Relaxed structures from a DFT study of Mo substituting for Ir at the Σ3 (112)[1-10] symmetric tilt grain boundary in CsCl-type IrAl

They can include metastable forms and reference structures, such as a clean host or a free molecule. Learned potentials proposed many of the starting structures, and made any amorphous part.

A slab (Al80Ir79Mo), relaxed in r2SCAN with the first 24 atoms held:
160
Lattice="8.4672 5.1851 0 -8.4672 5.1851 0 0 0 36.31" pbc="T T F"
Al -0.002 0.932 17.431
Ir -4.236 3.514 17.407
Ir -0.002 3.514 17.407
Ir 4.231 3.514 17.407
Al -4.236 6.117 17.431
Al -0.002 6.117 17.431
Al 4.231 6.117 17.431
Ir -0.002 8.699 17.407
Ir -2.119 1.817 18.763
Ir 2.114 1.817 18.763
Al -6.353 4.407 18.77
Al -2.119 4.407 18.77
Al 2.114 4.407 18.77
Al 6.348 4.407 18.77
Ir -2.119 7.002 18.763
Ir 2.114 7.002 18.763
Al -0.002 0.924 20.101
Ir -4.236 3.503 20.126
Ir -0.002 3.503 20.126
Ir 4.231 3.503 20.126
Al -4.236 6.109 20.101
Al -0.002 6.109 20.101
Al 4.231 6.109 20.101
Ir -0.002 8.688 20.126
Al -6.342 5.944 6.5
Al 2.101 5.944 6.498
Al -2.12 6.044 6.591
Al 6.347 6.208 6.581
Ir 2.137 3.356 6.675
Ir -2.12 3.481 6.65
Ir 2.091 8.541 6.675
Al -4.256 4.291 7.511
Al 0.015 4.289 7.513
Al 4.252 4.242 7.573
Al -0.027 9.426 7.572
Ir 0.003 1.621 7.668
Ir 4.222 6.81 7.666
Ir -4.224 6.855 7.702
Ir -0.016 6.856 7.703
Al -2.12 7.789 8.746
Al -2.121 2.591 8.916
Al 2.106 2.57 8.942
Ir 6.346 5.122 8.886
Al 2.118 7.756 8.943
Ir -6.361 5.165 8.977
Ir -2.121 5.175 8.986
Ir 2.118 5.165 8.977
Al -0.015 0.867 10.074
Ir -4.238 3.464 10.15
Ir -0.004 3.464 10.149
Al -4.233 6.055 10.084
Al -0.009 6.055 10.085
Al 4.241 6.053 10.074
Ir 4.244 3.463 10.155
Ir -0.021 8.648 10.155
Al 6.346 4.331 11.332
Ir -2.121 1.734 11.367
Ir 2.115 1.733 11.376
Al -6.361 4.323 11.351
Al -2.12 4.331 11.359
Al 2.121 4.324 11.351
Ir -2.121 6.924 11.362
Ir 2.109 6.918 11.376
Ir -0.008 0.026 12.581
Al -4.237 2.616 12.554
Al -0.004 2.615 12.554
Al 4.235 2.613 12.554
Ir -4.241 5.206 12.586
Ir -0.002 5.207 12.587
Ir 4.232 5.211 12.582
Al -0.009 7.798 12.554
Ir -2.12 3.487 13.804
Ir 2.115 3.483 13.799
Al -6.355 6.072 13.803
Al -2.12 6.078 13.791
Al 2.114 6.072 13.804
Al 6.346 6.076 13.801
Ir -2.121 8.673 13.795
Ir 2.11 8.668 13.799
Ir -0.003 1.767 14.998
Al -4.236 4.361 15.018
Al -0.004 4.361 15.019
Al 4.231 4.36 15.016
Ir -4.236 6.952 14.997
Ir -0.005 6.953 14.999
Ir 4.23 6.952 14.998
Al -0.005 9.546 15.017
Ir -6.353 5.23 16.248
Ir -2.12 5.233 16.25
Ir 2.114 5.229 16.249
Ir 6.347 5.23 16.248
Al -2.12 2.633 16.272
Al 2.115 2.631 16.271
Al -2.12 7.817 16.269
Al 2.114 7.816 16.271
Al -2.12 2.622 21.268
Al 2.113 2.627 21.267
Ir -6.354 5.227 21.281
Ir -2.12 5.221 21.275
Ir 2.115 5.228 21.28
Ir 6.348 5.228 21.28
Al -2.12 7.813 21.266
Al 2.116 7.812 21.267
Ir -0.003 1.754 22.537
Al -4.238 4.348 22.512
Al -0.003 4.348 22.512
Al 4.23 4.353 22.515
Ir -4.241 6.94 22.53
Ir 0 6.941 22.529
Ir 4.23 6.938 22.537
Al -0.004 9.539 22.515
Ir -2.121 3.472 23.733
Ir 2.111 3.49 23.724
Al -2.12 6.057 23.702
Ir -2.121 8.676 23.719
Ir 2.114 8.675 23.725
Al -6.355 6.075 23.756
Al 2.114 6.075 23.756
Al 6.347 6.068 23.756
Ir -4.234 5.19 24.939
Ir -0.01 5.19 24.94
Ir -0.004 0.007 24.956
Al -4.239 2.6 24.976
Al -0.003 2.6 24.976
Al 4.214 2.608 24.959
Ir 4.228 5.193 24.956
Al 0.011 7.793 24.958
Ir -2.122 6.922 26.078
Ir -2.122 1.727 26.197
Ir 2.107 1.749 26.166
Al -6.338 4.34 26.228
Al -2.121 4.314 26.222
Al 2.095 4.34 26.228
Al 6.346 4.347 26.247
Ir 2.115 6.934 26.166
Al -0.014 0.85 27.424
Ir -4.242 3.445 27.356
Ir -0.002 3.444 27.356
Ir 4.188 3.444 27.352
Al -4.239 6.028 27.406
Al -0.005 6.027 27.405
Al 4.236 6.037 27.425
Ir 0.034 8.629 27.35
Al -2.121 7.707 28.398
Ir -2.122 5.085 28.587
Ir -6.327 5.155 28.617
Ir 2.081 5.156 28.618
Ir 6.342 5.065 28.71
Al -2.122 2.556 28.805
Al 2.172 2.57 28.909
Al 2.052 7.756 28.912
Ir 0.006 1.721 29.68
Ir 4.217 6.909 29.683
Al -4.255 4.314 29.808
Al 0.005 4.314 29.807
Ir -4.028 6.921 29.753
Ir -0.214 6.921 29.75
Al 4.133 4.338 29.862
Al 0.087 9.525 29.864
Mo -2.123 8.2 30.822

A slab (Al80Ir79Mo, net moment 2.3 μB), relaxed in r2SCAN with the first 24 atoms held:
160
Lattice="8.4672 5.1851 0 -8.4672 5.1851 0 0 0 36.31" pbc="T T F"
Al -0.002 0.932 17.431
Ir -4.236 3.514 17.407
Ir -0.002 3.514 17.407
Ir 4.231 3.514 17.407
Al -4.236 6.117 17.431
Al -0.002 6.117 17.431
Al 4.231 6.117 17.431
Ir -0.002 8.699 17.407
Ir -2.119 1.817 18.763
Ir 2.114 1.817 18.763
Al -6.353 4.407 18.77
Al -2.119 4.407 18.77
Al 2.114 4.407 18.77
Al 6.348 4.407 18.77
Ir -2.119 7.002 18.763
Ir 2.114 7.002 18.763
Al -0.002 0.924 20.101
Ir -4.236 3.503 20.126
Ir -0.002 3.503 20.126
Ir 4.231 3.503 20.126
Al -4.236 6.109 20.101
Al -0.002 6.109 20.101
Al 4.231 6.109 20.101
Ir -0.002 8.688 20.126
Al -6.35 5.966 6.5
Al -2.116 5.966 6.5
Al 2.117 5.966 6.5
Al 6.351 5.966 6.5
Ir -2.118 3.37 6.652
Ir 2.116 3.37 6.652
Ir -2.118 8.555 6.652
Ir 2.116 8.555 6.652
Al -4.236 4.3 7.505
Al -0.003 4.3 7.505
Al 4.231 4.3 7.505
Al -0.002 9.485 7.505
Ir 0 1.658 7.676
Ir -4.234 6.843 7.676
Ir 0 6.843 7.676
Ir 4.234 6.843 7.676
Al -2.12 2.576 8.923
Al 2.114 2.576 8.923
Al -2.12 7.761 8.923
Al 2.114 7.761 8.923
Ir -6.354 5.172 8.963
Ir -2.121 5.172 8.963
Ir 2.113 5.172 8.963
Ir 6.346 5.172 8.963
Al -0.004 0.877 10.071
Al -4.237 6.062 10.071
Al -0.004 6.062 10.071
Al 4.23 6.062 10.071
Ir -4.238 3.475 10.155
Ir -0.004 3.475 10.155
Ir 4.229 3.475 10.155
Ir -0.004 8.66 10.155
Al -6.354 4.333 11.349
Al -2.12 4.333 11.349
Al 2.114 4.333 11.349
Al 6.347 4.334 11.349
Ir -2.121 1.738 11.372
Ir 2.112 1.738 11.372
Ir -2.121 6.923 11.372
Ir 2.112 6.923 11.372
Ir -0.004 0.031 12.587
Al -4.237 2.62 12.553
Al -0.003 2.62 12.553
Al 4.23 2.62 12.553
Ir -4.238 5.216 12.587
Ir -0.004 5.216 12.587
Ir 4.229 5.216 12.587
Al -0.003 7.805 12.553
Ir -2.12 3.488 13.798
Ir 2.113 3.488 13.798
Al -6.354 6.077 13.803
Al -2.12 6.077 13.802
Al 2.113 6.077 13.802
Al 6.347 6.077 13.803
Ir -2.12 8.673 13.798
Ir 2.113 8.673 13.798
Ir -0.003 1.771 14.999
Al -4.237 4.363 15.018
Al -0.003 4.364 15.018
Al 4.23 4.363 15.018
Ir -4.237 6.956 14.999
Ir -0.003 6.956 14.999
Ir 4.23 6.956 14.999
Al -0.003 9.548 15.018
Ir -6.353 5.231 16.248
Ir -2.12 5.231 16.248
Ir 2.114 5.231 16.248
Ir 6.348 5.231 16.248
Al -2.119 2.633 16.272
Al 2.115 2.633 16.271
Al -2.119 7.819 16.271
Al 2.114 7.818 16.272
Al -2.12 2.626 21.269
Al 2.114 2.627 21.268
Ir -6.353 5.228 21.278
Ir -2.119 5.224 21.285
Ir 2.114 5.228 21.278
Ir 6.348 5.229 21.28
Al -2.12 7.813 21.269
Al 2.115 7.812 21.268
Ir -0.005 1.757 22.535
Al -4.237 4.351 22.512
Al -0.004 4.351 22.512
Al 4.231 4.351 22.509
Ir -4.237 6.941 22.534
Ir -0.003 6.942 22.534
Ir 4.232 6.941 22.535
Al -0.004 9.536 22.508
Ir -2.121 3.481 23.74
Ir 2.111 3.488 23.724
Al -6.352 6.071 23.74
Al -2.12 6.073 23.745
Al 2.111 6.07 23.74
Ir -2.121 8.676 23.724
Ir 2.114 8.673 23.724
Al 6.347 6.073 23.757
Ir -0.002 0.004 24.935
Ir -4.235 5.191 24.944
Ir -0.008 5.19 24.943
Ir 4.227 5.191 24.936
Al -4.232 2.602 24.971
Al -0.008 2.602 24.97
Al 4.233 2.611 24.971
Al -0.007 7.795 24.971
Ir -2.121 1.718 26.201
Ir 2.122 1.743 26.151
Al -6.358 4.327 26.231
Al -2.121 4.327 26.237
Al 2.116 4.327 26.23
Ir -2.121 6.941 26.154
Ir 2.102 6.928 26.151
Al 6.346 4.341 26.256
Al 0.031 0.845 27.355
Ir -4.25 3.44 27.358
Ir 0.008 3.439 27.358
Ir 4.247 3.467 27.372
Al -4.228 6.04 27.378
Al -0.013 6.04 27.377
Al 4.197 6.031 27.358
Ir -0.024 8.652 27.372
Ir -6.324 5.11 28.633
Ir -2.119 5.12 28.621
Ir 2.085 5.109 28.632
Al 2.101 2.543 28.746
Al 2.124 7.727 28.745
Al -2.121 7.701 28.753
Al -2.124 2.682 28.85
Mo 6.351 5.228 28.871
Ir -0.027 1.541 29.652
Ir 4.251 6.727 29.655
Ir -4.256 6.827 29.662
Ir 0.014 6.825 29.662
Al -4.219 4.233 29.816
Al -0.021 4.23 29.816
Al 4.04 4.161 29.912
Al 0.191 9.343 29.913

A slab (Al80Ir79Mo, net moment 1.8 μB), relaxed in r2SCAN with the first 24 atoms held:
160
Lattice="8.4672 5.1851 0 -8.4672 5.1851 0 0 0 36.31" pbc="T T F"
Al -0.002 0.932 17.431
Ir -4.236 3.514 17.407
Ir -0.002 3.514 17.407
Ir 4.231 3.514 17.407
Al -4.236 6.117 17.431
Al -0.002 6.117 17.431
Al 4.231 6.117 17.431
Ir -0.002 8.699 17.407
Ir -2.119 1.817 18.763
Ir 2.114 1.817 18.763
Al -6.353 4.407 18.77
Al -2.119 4.407 18.77
Al 2.114 4.407 18.77
Al 6.348 4.407 18.77
Ir -2.119 7.002 18.763
Ir 2.114 7.002 18.763
Al -0.002 0.924 20.101
Ir -4.236 3.503 20.126
Ir -0.002 3.503 20.126
Ir 4.231 3.503 20.126
Al -4.236 6.109 20.101
Al -0.002 6.109 20.101
Al 4.231 6.109 20.101
Ir -0.002 8.688 20.126
Al -6.342 5.951 6.5
Al 2.101 5.951 6.499
Al -2.12 6.051 6.592
Al 6.347 6.215 6.582
Ir 2.137 3.362 6.676
Ir -2.12 3.488 6.651
Ir 2.092 8.547 6.676
Al -4.255 4.298 7.512
Al 0.015 4.296 7.514
Al 4.252 4.249 7.574
Al -0.028 9.432 7.573
Ir 0.003 1.628 7.668
Ir 4.222 6.816 7.667
Ir -4.224 6.862 7.703
Ir -0.016 6.862 7.703
Al -2.12 7.795 8.747
Al -2.121 2.597 8.917
Al 2.107 2.576 8.943
Ir 6.346 5.129 8.887
Al 2.118 7.762 8.944
Ir -6.36 5.171 8.978
Ir -2.121 5.181 8.987
Ir 2.118 5.171 8.978
Al -0.015 0.873 10.075
Ir -0.004 3.469 10.15
Al -4.233 6.06 10.085
Al -0.009 6.06 10.086
Al 4.241 6.058 10.074
Ir -4.238 3.469 10.151
Ir 4.244 3.468 10.156
Ir -0.02 8.653 10.156
Al 6.346 4.336 11.332
Ir -2.121 1.739 11.367
Ir 2.115 1.738 11.377
Al -6.361 4.328 11.352
Al -2.12 4.335 11.359
Al 2.121 4.328 11.352
Ir -2.121 6.929 11.362
Ir 2.109 6.923 11.377
Ir -0.008 0.03 12.582
Al -4.237 2.62 12.554
Al -0.004 2.62 12.554
Al 4.235 2.617 12.554
Ir -4.24 5.21 12.586
Ir -0.002 5.211 12.587
Ir 4.232 5.215 12.582
Al -0.009 7.802 12.555
Ir -2.12 3.49 13.804
Ir 2.115 3.487 13.799
Al -6.355 6.075 13.804
Al -2.12 6.082 13.791
Al 2.114 6.075 13.804
Al 6.346 6.08 13.801
Ir -2.12 8.676 13.796
Ir 2.11 8.671 13.799
Ir -0.003 1.769 14.998
Al -4.236 4.363 15.019
Al -0.004 4.363 15.019
Al 4.231 4.362 15.017
Ir -4.236 6.954 14.997
Ir -0.005 6.955 14.999
Ir 4.23 6.955 14.998
Al -0.004 9.548 15.017
Ir -6.353 5.231 16.248
Ir -2.12 5.235 16.25
Ir 2.114 5.231 16.249
Ir 6.347 5.231 16.248
Al -2.12 2.634 16.273
Al 2.115 2.632 16.271
Al -2.119 7.819 16.269
Al 2.114 7.818 16.271
Al -2.12 2.622 21.268
Al 2.113 2.626 21.268
Ir -6.354 5.226 21.282
Ir -2.12 5.221 21.275
Ir 2.115 5.227 21.281
Ir 6.348 5.228 21.28
Al -2.12 7.813 21.267
Al 2.116 7.811 21.268
Ir -0.003 1.754 22.537
Al -4.237 4.347 22.512
Al -0.003 4.347 22.512
Al 4.231 4.352 22.515
Ir -4.24 6.939 22.53
Ir 0 6.94 22.53
Ir 4.23 6.938 22.537
Al -0.004 9.537 22.515
Ir -2.121 3.471 23.732
Ir 2.111 3.489 23.725
Al -2.12 6.055 23.702
Ir -2.121 8.674 23.72
Ir 2.114 8.673 23.726
Al -6.354 6.073 23.757
Al 2.114 6.073 23.757
Al 6.347 6.066 23.756
Ir -4.233 5.188 24.941
Ir -0.01 5.188 24.941
Ir -0.003 0.006 24.954
Al -4.239 2.598 24.977
Al -0.003 2.598 24.976
Al 4.215 2.606 24.959
Ir 4.228 5.191 24.955
Al 0.011 7.791 24.959
Ir -2.122 6.918 26.08
Ir -2.121 1.723 26.197
Ir 2.11 1.748 26.167
Al -6.338 4.337 26.229
Al -2.121 4.311 26.225
Al 2.096 4.338 26.229
Ir 2.113 6.933 26.167
Al 6.346 4.344 26.252
Al -0.015 0.845 27.423
Ir -4.241 3.439 27.358
Ir -0.002 3.439 27.358
Ir 4.195 3.445 27.353
Al -4.236 6.025 27.407
Al -0.007 6.025 27.407
Al 4.238 6.031 27.424
Ir 0.028 8.631 27.352
Al -2.122 7.679 28.406
Ir -6.322 5.15 28.617
Ir -2.122 5.074 28.598
Ir 2.078 5.152 28.619
Ir 6.343 5.038 28.737
Al -2.121 2.544 28.808
Al 2.166 2.562 28.898
Al 2.059 7.749 28.898
Ir 0.005 1.705 29.679
Ir 4.22 6.892 29.682
Al -4.255 4.298 29.808
Al 0.008 4.297 29.807
Ir -4.048 6.91 29.755
Ir -0.194 6.912 29.754
Al 4.117 4.321 29.858
Al 0.106 9.508 29.863
Mo -2.12 8.213 30.85
